First-principles data

- Cu3Ag in P-1: r2SCAN C11 213 GPa, C12 96.1 GPa, C13 119 GPa, C22 218 GPa, C23 114 GPa, C33 181 GPa
- La4Ga3Al in Pmm2: r2SCAN C44 17.7 GPa, C55 6.3 GPa, C66 50.4 GPa
- NaTl2USe4 in P2/m: r2SCAN+rVV10 enthalpy of formation -1.04 eV atom⁻¹
- Zn2InGaO5 in Cm: r2SCAN enthalpy of formation -1.81 eV atom⁻¹
- MgNi2P in Pnma: r2SCAN Fermi-level density of states 0.35 per eV per atom
- Rb2LiSn4 in P-1: r2SCAN occupation n_4p per Rb atom 6.0, VBM-referenced center of mass of the occupied Rb 4p partial DOS -12.44 eV, occupation n_5s per Sn atom 1.6, VBM-referenced center of mass of the occupied Sn 5s partial DOS -6.42 eV, occupation n_5p per Sn atom 2.8, VBM-referenced center of mass of the occupied Sn 5p partial DOS -1.88 eV
- CsK3ZnBi2 in P63/mmc: r2SCAN+rVV10 mh (∥ ab) 18 m_0, c-axis hole effective mass 0.56 m_0
- VFe5Rh6 in P2/m: r2SCAN Fermi-level density of states 0.63 per eV per atom